Crystal; Symmetry; Case; Functional; Result
Ga2In3AsP4; Imm2; -; HSEsol; calculated smallest direct gap 1.305 eV
Bi3Mg4Cs; P4/mmm; -; hybrid DFT (HSE06); volume 34 Å³ per atom
ZnSc2O4; Fd-3m; -; v2-sregTM; calculated band gap 3.2 eV
ZnMg3CdS2Te3; Cm; -1.6% biaxial strain in the (001) plane; PBEsol+D3; volume 27 Å³ per atom